Computed values

compound, case, theory, remark, impurity segregation energy at the most favourable site with respect to a substitutional lattice site in bulk CuAl2 (negative = exothermic) [eV]
Co replacing Cu at the coincident-site interface formed by Al-terminated θ-CuAl2(001) and N-terminated WC-type TaN(0001), "one solute per 1.08 nm² of interface, lattice-matched at 3:15 surface cells with a 15° twist, mismatch strain of 0.1% and -3.7% taken up by TaN", RPBE, "not checked against measurements; an idealized interface, with no sites tried inside the TaN", 0.19